Crystal, Case, Functional, Remark, Result
bare Cu(111), "inhibitor layer of bis(dimethylamino)dimethylsilane (bound by SiMe2(NMe2)2 → SiC6H17N2* + ½ H2), 1.48 nm² cell", RPBE//r2SCAN+rVV10, r2SCAN+rVV10 missed its lab check on layers' densities and losses; this layer may not form, differential reaction energy per molecule between coverages of 0 and 0.7 nm⁻² 2.12 eV; differential reaction energy per molecule between coverages of 0.7 and 1.3 nm⁻² 1.77 eV
methylated a-SiO2 (SiOCH model) with 2.8 Si-CH3 and 1.4 OH per nm², "inhibitor layer of tris(dimethylamino)(methyl)silane (bound by SiMe(NMe2)3 + H* → SiC5H15N2* + C2H7N), A = 1.45 nm² per cell", rev-vdW-DF2//r2SCAN+rVV10, r2SCAN+rVV10 missed its lab check on layers' densities and losses; another form might fill its gaps; one patch of a glass that a learned potential made; the slab may have a lower form, differential reaction energy per molecule between coverages of 0 and 0.7 nm⁻² -1.09 eV; differential reaction energy per molecule between coverages of 0.7 and 1.4 nm⁻² 0.30 eV
bare W(110), "inhibitor layer of aniline (bound by aniline → C6H6N* + ½ H2), 1.48 nm² cell", r2SCAN+rVV10, this method missed its lab check on layers' densities and losses, differential reaction energy per molecule between coverages of 0 and 0.7 nm⁻² -3.02 eV; differential reaction energy per molecule between coverages of 0.7 and 1.3 nm⁻² -3.02 eV
β-Si3N4(0001) terminated with 6.0 OH nm⁻² and 6.0 NH nm⁻², "ordered monolayer of the silanetriol C4H12O3Si (O-H* + R-Si(OH)3 → O-Si(OH)2R* + H2O, R = butyl)", rev-vdW-DF2, "not checked against measurements; the silanes aren't cross-linked; a small difference, which magnifies errors", "reaction energy ΔE_r per molecule inserted into the monolayer (from 2.00 to 4.00 molecules/nm², negative if downhill) -0.6 eV"